PET-OMat-S (machine-learned potential) predicts that monoclinic PtIrNi2Si4 [Pm, No. 6] has an incompressibility of 178 GPa.